Relaxed structures from a DFT study of these cases:
- S on Si's site with added H near the interface of SiO2 on Si(001)
- S on Si's site near the interface of SiO2 on Si(001)

They can include metastable forms and reference structures, such as a clean host or a free molecule. Learned potentials proposed many of the starting structures, and made any amorphous part.

A periodic cell (H6O86SSi165, charge +1, net moment 1 μB), relaxed in HSE06:
258
Lattice="12.1738 0 0 0 12.1738 0 -0.3008 0.1299 29.8115" pbc="T T T"
O 0.962 8.337 0.036
O 5.975 6.092 0.131
Si 9.365 11.271 0.132
O 3.811 1.389 0.253
Si 2.456 8.963 0.416
O 10.422 10.117 0.51
Si 2.26 0.934 0.562
Si 4.485 5.569 0.643
Si 5.292 1.928 0.713
Si 7.462 6.634 0.689
Si 11.721 7.691 0.652
Si 7.123 10.582 0.651
Si 11.901 3.923 0.759
Si 9.556 3.303 0.921
O 9.87 0.328 1.034
Si 2.32 10.993 1.698
Si 3.517 7.354 1.832
Si 6.113 0.09 1.942
Si 7.205 8.605 1.949
Si 10.907 9.446 1.943
Si 1.111 2.448 1.967
Si 12.097 5.884 2.004
Si 4.821 3.752 2.074
Si 8.412 4.986 2.057
Si 9.655 1.413 2.238
Si 5.322 8.025 3.246
Si 0.515 10.431 3.178
Si 4.171 11.574 3.154
Si 2.918 3.16 3.319
Si 1.765 6.656 3.267
Si 9.037 9.109 3.348
Si 6.638 4.299 3.419
Si 10.244 5.573 3.403
Si 7.799 0.704 3.45
Si 11.578 1.799 3.462
Si 1.124 8.563 4.549
Si 3.542 1.239 4.56
Si 5.989 6.196 4.644
Si 4.747 9.819 4.632
Si 10.868 3.695 4.703
Si 2.362 4.934 4.727
Si 8.437 10.979 4.682
Si 12.12 12.124 4.73
Si 7.199 2.499 4.797
Si 9.648 7.36 4.773
Si 1.777 0.631 6.012
Si 5.324 1.851 6.019
Si 0.516 4.322 6.045
Si 4.199 5.546 6.037
Si 11.521 7.991 6.022
Si 2.927 9.173 5.973
Si 6.585 10.384 6.013
Si 9.055 3.091 6.088
Si 7.794 6.75 6.064
Si 10.256 11.582 6.053
Si 5.979 0.04 7.372
Si 9.667 1.253 7.408
Si 1.139 2.473 7.363
Si 4.774 3.695 7.375
Si 8.416 4.921 7.423
Si 12.092 6.15 7.385
Si 3.563 7.37 7.372
Si 7.19 8.574 7.405
Si 10.871 9.777 7.412
Si 2.355 10.989 7.369
Si 7.813 0.656 8.726
Si 11.498 1.889 8.749
Si 2.957 3.09 8.725
Si 10.265 5.539 8.745
Si 1.747 6.741 8.731
Si 0.522 10.432 8.736
Si 4.165 11.594 8.737
Si 6.583 4.288 8.767
Si 5.378 7.948 8.768
Si 9.027 9.169 8.754
Si 1.107 8.575 10.046
Si -0.077 0.08 10.112
Si 3.568 1.268 10.08
Si 7.233 2.473 10.108
Si 10.903 3.727 10.12
Si 2.37 4.912 10.087
Si 5.964 6.109 10.149
Si 9.6 7.323 10.106
Si 4.782 9.785 10.099
Si 8.42 11.012 10.087
Si 5.399 1.851 11.438
Si 11.439 8.001 11.389
Si 2.915 9.186 11.396
Si 10.24 11.662 11.431
Si 1.749 0.704 11.463
Si 9.066 3.114 11.457
Si 0.601 4.304 11.484
Si 4.136 5.471 11.535
Si 7.804 6.683 11.505
Si 6.599 10.403 11.452
Si -0.091 6.185 12.714
Si 10.783 9.802 12.737
Si 2.328 10.999 12.737
Si 9.678 1.316 12.817
Si 3.506 7.393 12.785
Si 7.134 8.538 12.773
Si 6.005 12.227 12.82
Si 1.205 2.505 12.91
Si 4.826 3.623 12.864
Si 8.469 4.873 12.904
Si 0.468 10.393 14.02
S 1.636 6.857 14.06
Si 8.949 9.204 14.092
Si 4.161 11.503 14.1
Si 7.837 0.748 14.162
Si 11.499 1.923 14.198
Si 10.387 5.524 14.186
Si 5.329 7.935 14.191
Si 3.104 2.912 14.302
Si 6.612 4.21 14.28
Si 9.694 7.408 15.387
Si 1.054 8.598 15.416
Si 8.381 11.063 15.432
Si -0.098 12.184 15.415
Si 5.981 6.125 15.494
Si 4.811 9.773 15.536
Si 3.62 0.999 15.625
Si 10.967 3.728 15.632
Si 7.167 2.381 15.758
Si 2.728 4.522 15.905
Si 7.947 6.595 16.639
Si 2.875 9.26 16.74
Si 10.309 11.402 16.706
Si 11.265 8.4 16.798
Si 6.463 10.93 16.78
Si 1.786 12.196 16.803
Si 8.916 3.564 16.881
Si 5.545 1.031 17.013
Si 0.724 4.219 16.994
O 8.321 5.074 17.1
Si 4.489 5.432 17.152
O 10.836 9.918 17.155
O 2.22 10.671 17.226
O 0.509 5.697 17.635
H 5.224 4.364 17.893
O 7.848 7.629 17.891
H 10.068 12.224 17.919
O 3.081 8.277 18.035
O 1.332 0.646 18.23
O 6.905 10.155 18.163
O 0.885 3.204 18.258
O 11.412 7.779 18.287
O 9.25 3.111 18.414
Si 4.184 7.242 18.653
Si 11.774 6.307 18.824
Si 7.035 8.675 18.811
O 5.536 8.091 18.931
O 10.435 5.432 18.968
Si 1.562 1.992 19.082
Si 4.58 1.322 19.22
O 3.173 2.177 19.227
Si 9.711 4.133 19.598
O 4.279 12 19.803
O 3.743 6.718 20.141
O 5.606 2.098 20.197
O 0.439 6.367 20.174
O 7.832 8.811 20.2
O 8.448 4.649 20.433
O 0.785 1.857 20.49
O 10.791 3.367 20.48
H 2.115 10.981 20.642
O 6.105 5.738 20.794
O 7.983 1.435 21.08
H 2.441 7.952 21.123
O 8.711 11.125 21.146
Si 3.45 11.376 21.084
O 10.57 0.842 21.154
Si 11.535 2.146 21.203
Si 4.732 6.347 21.398
Si 6.545 2.014 21.514
Si 7.3 4.921 21.516
Si 8.118 9.678 21.54
Si 9.093 0.419 21.673
Si 0.551 6.969 21.667
O 4.216 10.094 21.698
O 1.727 8.065 21.756
O 6.74 3.513 22.078
O 11.335 7.674 22.055
O 3.358 0.351 22.218
O 5.059 7.691 22.214
O 4.033 5.218 22.304
O 6.72 9.797 22.321
O 9.188 9 22.512
O 0.791 5.696 22.631
Si 5.235 9.247 22.609
O 5.858 1.087 22.656
O 11.772 2.627 22.724
O 7.792 5.814 22.771
Si 4.334 1.139 23.229
O 3.893 2.684 23.184
O 9.976 4.555 23.207
Si 10.393 8.229 23.227
O 9.018 0.533 23.284
Si 3.885 4.234 23.58
Si 11.008 3.498 23.855
Si 8.967 5.633 23.868
O 9.754 7.018 24.095
Si 1.081 5.316 24.165
O 11.267 9.15 24.234
O 4.986 9.417 24.203
O 2.468 4.526 24.273
O 11.286 0.233 24.486
Si 9.84 0.934 24.608
O 4.235 0.458 24.699
O -0.074 4.317 24.715
O 5.049 4.52 24.671
O 10.104 2.518 24.759
O 1.136 6.669 25.025
O 1.687 12.001 24.977
O 4.802 7.052 25.164
O 8.405 5.109 25.279
Si 5.428 8.507 25.474
O 7.051 8.505 25.633
Si 0.214 12.154 25.626
Si 11.172 9.373 25.844
Si 3.075 12.281 25.775
O 9.05 0.456 25.909
Si 4.948 5.609 25.865
O 9.583 9.418 26.116
O -0.249 10.742 26.308
Si 1.118 7.372 26.475
O 2.254 8.521 26.513
O 0.311 1.306 26.593
O 11.864 8.129 26.635
Si 8.07 9.271 26.64
O 2.902 1.394 26.749
O 6.286 5.729 26.747
O 3.295 11.008 26.738
Si 7.757 5.071 26.751
O 3.686 5.218 26.772
O 7.462 10.758 26.842
O 4.804 8.985 26.892
O 7.469 3.554 27.203
Si 8.278 12.105 27.203
Si 3.308 9.485 27.264
Si 1.552 1.927 27.475
O 1.747 3.547 27.636
O 1.394 6.201 27.578
O 7.274 1.043 27.784
Si 2.482 5.001 27.813
O 8.725 5.882 27.771
O 8.165 8.476 28.042
Si 7.284 2.524 28.422
O 9.323 11.745 28.382
Si 8.735 7.157 28.801
O 1.272 1.221 28.908
O 3.001 9.395 28.854
H -0.174 4.29 29.163
H 6.03 10.495 29.225
O 5.889 2.61 29.259
O 3.163 5.176 29.277
O 10.257 7.428 29.349
O 8.546 2.821 29.379

A periodic cell (H6O86SSi165), relaxed in HSE06:
258
Lattice="12.1738 0 0 0 12.1738 0 -0.3008 0.1299 29.8115" pbc="T T T"
O 0.954 8.341 0.035
O 5.967 6.096 0.129
Si 9.356 11.276 0.134
O 3.804 1.394 0.25
Si 2.449 8.965 0.416
O 10.414 10.123 0.512
Si 2.253 0.938 0.563
Si 4.478 5.572 0.645
Si 5.285 1.932 0.713
Si 7.454 6.637 0.692
Si 11.712 7.697 0.656
Si 7.114 10.585 0.653
Si 11.893 3.928 0.763
Si 9.548 3.308 0.925
O 9.858 0.337 1.03
Si 2.311 10.996 1.697
Si 3.508 7.356 1.833
Si 6.104 0.094 1.944
Si 10.898 9.452 1.947
Si 1.103 2.452 1.968
Si 12.087 5.888 2.008
Si 7.197 8.609 1.952
Si 4.813 3.754 2.075
Si 8.403 4.99 2.061
Si 9.646 1.417 2.24
Si 5.313 8.027 3.249
Si 0.506 10.434 3.181
Si 4.159 11.578 3.155
Si 2.909 3.164 3.321
Si 1.755 6.66 3.271
Si 6.629 4.302 3.423
Si 10.235 5.577 3.409
Si 9.028 9.112 3.352
Si 7.79 0.707 3.453
Si 11.568 1.802 3.464
Si 3.532 1.243 4.563
Si 5.978 6.198 4.649
Si 1.114 8.567 4.554
Si 4.733 9.823 4.631
Si 10.857 3.697 4.708
Si 2.352 4.936 4.73
Si 8.426 10.981 4.686
Si 12.11 12.129 4.733
Si 7.189 2.501 4.801
Si 9.637 7.364 4.78
Si 1.767 0.636 6.016
Si 5.312 1.855 6.024
Si 4.189 5.549 6.043
Si 11.51 7.995 6.029
Si 2.916 9.176 5.978
Si 6.568 10.389 6.012
Si 9.044 3.093 6.095
Si 0.506 4.325 6.051
Si 7.782 6.752 6.07
Si 10.245 11.585 6.057
Si 5.966 0.043 7.377
Si 9.656 1.255 7.415
Si 1.129 2.476 7.37
Si 4.761 3.698 7.383
Si 8.402 4.921 7.431
Si 12.08 6.153 7.392
Si 3.55 7.372 7.379
Si 7.165 8.578 7.403
Si 10.86 9.783 7.418
Si 2.344 10.994 7.373
Si 7.798 0.659 8.733
Si 2.945 3.094 8.735
Si 1.734 6.742 8.739
Si 9.001 9.18 8.742
Si 0.514 10.44 8.743
Si 4.153 11.598 8.743
Si 11.487 1.894 8.756
Si 6.569 4.291 8.777
Si 10.252 5.541 8.752
Si 5.362 7.947 8.778
Si 1.096 8.58 10.049
Si -0.08 0.09 10.124
Si 3.56 1.271 10.089
Si 7.22 2.475 10.117
Si 10.897 3.731 10.131
Si 2.357 4.914 10.1
Si 9.563 7.336 10.089
Si 4.764 9.787 10.104
Si 8.405 11.013 10.092
Si 5.938 6.105 10.166
Si 11.399 8.018 11.355
Si 2.906 9.177 11.409
Si 10.228 11.669 11.431
Si 1.745 0.72 11.482
Si 5.388 1.853 11.452
Si 9.055 3.119 11.462
Si 0.589 4.309 11.501
Si 7.786 6.682 11.508
Si 6.585 10.393 11.459
Si 4.116 5.458 11.563
Si 12.025 6.214 12.669
Si 10.773 9.808 12.731
Si 2.32 10.999 12.736
Si 9.676 1.322 12.821
Si 3.483 7.382 12.805
Si 7.107 8.526 12.787
Si 5.997 12.221 12.82
Si 1.231 2.524 12.942
Si 4.79 3.603 12.896
Si 8.45 4.874 12.911
S 1.542 6.937 13.977
Si 0.452 10.416 14.021
Si 8.938 9.203 14.083
Si 4.158 11.483 14.099
Si 7.831 0.748 14.157
Si 11.501 1.944 14.196
Si 10.374 5.529 14.176
Si 5.311 7.895 14.219
Si 6.593 4.208 14.284
Si 3.096 2.946 14.397
Si 9.689 7.413 15.379
Si 1.032 8.621 15.397
Si 8.375 11.061 15.422
Si -0.101 12.203 15.416
Si 5.964 6.095 15.537
Si 4.805 9.754 15.531
Si 3.619 0.982 15.613
Si 11.017 3.755 15.629
Si 7.178 2.385 15.754
Si 2.752 4.751 15.775
Si 7.947 6.588 16.628
Si 2.865 9.239 16.727
Si 10.302 11.405 16.697
Si 11.26 8.409 16.786
Si 6.458 10.92 16.77
Si 1.794 12.18 16.8
Si 8.952 3.569 16.859
Si 0.843 4.248 16.947
Si 5.548 1.023 16.996
O 8.355 5.076 17.094
Si 4.492 5.346 17.196
O 10.819 9.921 17.16
O 2.209 10.65 17.229
O 0.525 5.689 17.645
O 7.854 7.618 17.892
H 10.049 12.227 17.907
H 5.298 4.384 18.015
O 3.087 8.254 18.019
O 1.35 0.636 18.232
O 0.933 3.21 18.218
O 6.907 10.146 18.154
O 11.415 7.777 18.272
O 9.271 3.111 18.399
Si 4.193 7.209 18.627
Si 11.784 6.306 18.808
Si 7.031 8.664 18.798
O 5.534 8.084 18.929
O 10.437 5.446 18.982
Si 1.58 2.001 19.054
Si 4.596 1.317 19.202
O 3.19 2.164 19.238
Si 9.716 4.137 19.582
O 4.306 11.995 19.804
O 3.746 6.727 20.14
O 5.62 2.09 20.19
O 0.439 6.382 20.17
O 7.826 8.809 20.194
O 8.447 4.639 20.424
O 0.789 1.873 20.464
O 10.784 3.371 20.484
H 2.127 10.987 20.63
O 6.113 5.744 20.794
O 7.993 1.436 21.086
H 2.445 7.947 21.109
O 8.719 11.123 21.141
Si 3.463 11.378 21.072
O 10.581 0.841 21.152
Si 11.544 2.151 21.183
Si 4.736 6.355 21.386
Si 6.551 2.015 21.507
Si 7.304 4.919 21.505
Si 8.118 9.676 21.528
Si 9.104 0.417 21.665
Si 0.557 6.972 21.658
O 4.217 10.095 21.702
O 1.748 8.053 21.762
O 6.742 3.513 22.076
O 11.349 7.686 22.06
O 3.364 0.35 22.214
O 5.068 7.69 22.22
O 4.043 5.221 22.298
O 6.726 9.802 22.321
O 9.187 8.998 22.505
O 0.785 5.695 22.626
Si 5.24 9.248 22.603
O 5.864 1.093 22.657
O 11.783 2.623 22.712
O 7.801 5.807 22.765
Si 4.338 1.141 23.222
O 3.891 2.686 23.188
O 9.988 4.556 23.207
Si 10.394 8.233 23.222
O 9.026 0.521 23.28
Si 3.891 4.239 23.571
Si 11.021 3.492 23.841
Si 8.975 5.632 23.862
O 9.758 7.02 24.092
Si 1.084 5.316 24.156
O 11.258 9.158 24.236
O 4.991 9.42 24.202
O 2.477 4.54 24.269
O 11.291 0.227 24.485
Si 9.845 0.931 24.601
O 4.236 0.461 24.695
O 10.114 2.514 24.748
O -0.061 4.307 24.709
O 5.053 4.522 24.668
O 1.129 6.669 25.021
O 1.689 11.999 24.977
O 4.797 7.055 25.165
O 8.412 5.111 25.276
Si 5.427 8.509 25.471
O 7.05 8.507 25.636
Si 0.216 12.152 25.626
Si 11.17 9.374 25.845
Si 3.079 12.282 25.77
O 9.056 0.46 25.907
Si 4.949 5.611 25.86
O 9.582 9.419 26.127
O -0.248 10.743 26.312
Si 1.117 7.373 26.469
O 2.254 8.523 26.506
O 0.312 1.306 26.59
O 11.864 8.13 26.634
Si 8.066 9.275 26.643
O 2.903 1.394 26.747
Si 7.759 5.078 26.746
O 6.288 5.735 26.739
O 3.296 11.009 26.736
O 3.691 5.216 26.772
O 7.461 10.765 26.836
O 4.802 8.987 26.89
O 7.467 3.561 27.203
Si 8.279 12.111 27.198
Si 3.306 9.486 27.261
Si 1.553 1.928 27.473
O 1.748 3.548 27.632
O 1.396 6.202 27.572
O 7.275 1.051 27.775
Si 2.483 5.002 27.81
O 8.722 5.891 27.769
O 8.155 8.483 28.047
Si 7.28 2.529 28.421
O 9.318 11.748 28.382
Si 8.727 7.162 28.804
O 2.992 9.395 28.849
O 1.269 1.224 28.905
H -0.184 4.296 29.165
H 6.025 10.499 29.225
O 5.884 2.61 29.255
O 3.159 5.178 29.275
O 10.249 7.436 29.349
O 8.54 2.827 29.38

A periodic cell (H6O86SSi165, charge +1, net moment 1 μB), relaxed in HSE06:
258
Lattice="12.1738 0 0 0 12.1738 0 -0.3008 0.1299 29.8115" pbc="T T T"
O 0.965 8.332 0.032
O 5.979 6.087 0.129
Si 9.37 11.264 0.132
O 3.815 1.384 0.25
Si 2.46 8.956 0.41
O 10.427 10.111 0.509
Si 2.264 0.928 0.56
Si 4.489 5.563 0.642
Si 11.724 7.685 0.65
Si 5.295 1.923 0.712
Si 7.466 6.628 0.689
Si 7.128 10.576 0.651
Si 11.906 3.918 0.757
Si 9.561 3.298 0.918
O 9.875 0.322 1.031
Si 2.326 10.987 1.694
Si 3.521 7.349 1.829
Si 6.118 0.086 1.941
Si 7.21 8.6 1.949
Si 10.912 9.441 1.942
Si 1.116 2.443 1.964
Si 12.102 5.878 2.002
Si 4.826 3.746 2.073
Si 8.417 4.98 2.056
Si 9.661 1.408 2.235
Si 5.327 8.021 3.245
Si 0.521 10.426 3.175
Si 4.175 11.569 3.152
Si 2.922 3.156 3.317
Si 1.769 6.653 3.265
Si 9.042 9.105 3.347
Si 7.804 0.7 3.448
Si 6.643 4.295 3.418
Si 10.249 5.569 3.401
Si 11.583 1.795 3.46
Si 1.13 8.56 4.546
Si 3.548 1.235 4.557
Si 5.995 6.192 4.642
Si 4.753 9.816 4.63
Si 10.874 3.692 4.7
Si 2.368 4.931 4.724
Si 8.443 10.975 4.68
Si -0.047 12.121 4.727
Si 7.205 2.495 4.795
Si 9.654 7.356 4.772
Si 1.783 0.628 6.009
Si 5.329 1.848 6.017
Si 0.522 4.32 6.043
Si 4.206 5.544 6.035
Si 11.527 7.988 6.02
Si 2.933 9.17 5.971
Si 6.591 10.382 6.011
Si 9.061 3.089 6.086
Si 7.8 6.748 6.062
Si 10.262 11.579 6.05
Si 5.986 0.037 7.37
Si 9.674 1.251 7.405
Si 1.146 2.47 7.359
Si 4.781 3.693 7.373
Si 8.422 4.918 7.421
Si -0.074 6.148 7.383
Si 3.571 7.368 7.37
Si 7.197 8.572 7.403
Si 10.877 9.775 7.41
Si 2.361 10.987 7.366
Si 7.819 0.655 8.724
Si 11.505 1.888 8.745
Si 2.964 3.089 8.722
Si 10.272 5.537 8.743
Si 1.754 6.74 8.729
Si 0.528 10.431 8.733
Si 4.171 11.593 8.734
Si 6.59 4.286 8.765
Si 5.385 7.947 8.767
Si 9.034 9.169 8.752
Si 1.115 8.575 10.043
Si -0.07 0.08 10.109
Si 3.575 1.267 10.078
Si 7.241 2.472 10.106
Si 10.912 3.726 10.117
Si 2.379 4.911 10.085
Si 5.972 6.108 10.147
Si 9.608 7.323 10.103
Si 4.79 9.785 10.096
Si 8.428 11.014 10.085
Si 5.406 1.85 11.436
Si 11.447 8.002 11.386
Si 2.923 9.186 11.393
Si 10.248 11.664 11.43
Si 1.756 0.703 11.459
Si 9.075 3.113 11.454
Si 0.609 4.304 11.481
Si 4.145 5.469 11.534
Si 7.813 6.682 11.503
Si 6.607 10.405 11.45
Si -0.082 6.186 12.71
Si 10.792 9.804 12.733
Si 2.337 11 12.734
Si 6.015 0.055 12.821
Si 9.687 1.318 12.819
Si 3.517 7.394 12.781
Si 7.144 8.54 12.768
Si 1.213 2.504 12.906
Si 4.834 3.622 12.865
Si 8.481 4.872 12.9
Si 0.476 10.397 14.016
S 1.645 6.858 14.054
Si 8.957 9.208 14.088
Si 4.169 11.504 14.099
Si 7.846 0.751 14.166
Si 11.509 1.93 14.2
Si 10.398 5.528 14.183
Si 5.34 7.936 14.185
Si 3.109 2.912 14.301
Si 6.626 4.207 14.274
Si 9.702 7.412 15.382
Si 1.064 8.6 15.407
Si 8.388 11.063 15.432
Si -0.089 12.187 15.412
Si 5.994 6.122 15.48
Si 4.819 9.771 15.533
Si 3.626 1 15.625
Si 10.982 3.738 15.634
Si 7.183 2.387 15.765
Si 2.732 4.523 15.903
Si 7.954 6.599 16.632
Si 2.882 9.255 16.735
Si 10.317 11.403 16.703
Si 11.276 8.401 16.79
Si 6.468 10.93 16.78
Si 1.793 12.193 16.803
Si 8.936 3.576 16.888
Si 5.554 1.033 17.009
Si 0.736 4.224 17.008
O 8.344 5.088 17.108
Si 4.499 5.437 17.133
O 10.851 9.92 17.148
O 2.227 10.667 17.222
O 0.536 5.692 17.674
H 5.229 4.364 17.873
O 7.843 7.638 17.877
H 10.078 12.223 17.917
O 3.08 8.271 18.028
O 1.34 0.632 18.237
O 6.903 10.16 18.167
O 0.889 3.188 18.257
O 11.427 7.785 18.28
O 9.287 3.134 18.418
Si 4.183 7.231 18.645
Si 7.028 8.674 18.806
Si 11.809 6.332 18.853
O 5.529 8.094 18.926
O 10.476 5.455 19.034
Si 1.566 1.982 19.085
Si 4.589 1.321 19.215
O 3.178 2.166 19.23
Si 9.732 4.146 19.618
O 4.29 11.993 19.799
O 3.756 6.646 20.096
O 5.612 2.091 20.199
O 0.497 6.464 20.187
O 7.834 8.799 20.192
O 8.454 4.648 20.439
O 0.79 1.846 20.494
O 10.798 3.36 20.501
H 2.121 10.988 20.637
O 6.101 5.717 20.804
O 7.985 1.413 21.075
O 8.727 11.105 21.142
Si 3.464 11.381 21.078
O 10.576 0.828 21.154
Si 11.54 2.133 21.211
Si 4.711 6.333 21.379
Si 6.553 2.004 21.515
Si 7.3 4.914 21.521
H 1.93 8.751 21.539
Si 8.109 9.666 21.532
Si 9.098 0.402 21.669
Si 0.567 6.965 21.717
O 4.174 10.075 21.705
O 11.338 7.697 22.035
O 1.83 7.923 22.007
O 6.758 3.497 22.085
O 3.36 0.351 22.211
O 5.065 7.679 22.184
O 4.021 5.21 22.304
O 6.697 9.809 22.286
O 9.161 8.979 22.521
O 0.745 5.66 22.643
Si 5.225 9.228 22.59
O 5.86 1.076 22.655
O 11.776 2.601 22.736
O 7.798 5.803 22.777
Si 4.338 1.135 23.228
O 3.894 2.677 23.182
O 9.979 4.533 23.209
Si 10.388 8.223 23.22
O 9.017 0.513 23.28
Si 3.879 4.228 23.577
Si 11.006 3.474 23.863
Si 8.976 5.618 23.868
O 9.776 6.999 24.086
Si 1.068 5.289 24.177
O 11.259 9.149 24.227
O 4.989 9.399 24.187
O 2.459 4.509 24.272
O 11.283 0.219 24.486
Si 9.834 0.914 24.607
O 4.232 0.446 24.693
O -0.079 4.285 24.734
O 5.043 4.508 24.67
O 10.092 2.498 24.761
O 1.124 6.645 25.03
O 1.684 11.992 24.971
O 4.805 7.04 25.157
O 8.416 5.103 25.282
Si 5.429 8.495 25.463
O 7.052 8.497 25.626
Si 0.212 12.144 25.626
Si 11.169 9.364 25.84
Si 3.073 12.271 25.77
O 9.043 0.434 25.905
Si 4.949 5.599 25.862
O 9.58 9.41 26.113
O -0.249 10.732 26.306
Si 1.114 7.36 26.474
O 2.251 8.509 26.505
O 0.311 1.296 26.592
O 11.86 8.119 26.629
Si 8.067 9.26 26.639
O 2.902 1.385 26.743
O 6.288 5.717 26.742
O 3.289 10.997 26.731
Si 7.761 5.062 26.75
O 3.686 5.214 26.771
O 7.457 10.745 26.848
O 4.801 8.977 26.878
O 7.472 3.543 27.199
Si 8.275 12.092 27.204
Si 3.306 9.473 27.255
Si 1.554 1.919 27.472
O 1.75 3.539 27.634
O 1.394 6.194 27.582
O 7.275 1.034 27.784
Si 2.483 4.995 27.814
O 8.726 5.87 27.776
O 8.164 8.463 28.038
Si 7.287 2.516 28.421
O 9.325 11.735 28.38
Si 8.737 7.147 28.801
O 3.002 9.383 28.845
O 1.276 1.214 28.905
H -0.169 4.286 29.161
H 6.034 10.49 29.225
O 5.893 2.604 29.257
O 3.166 5.168 29.276
O 10.26 7.422 29.347
O 8.549 2.814 29.378
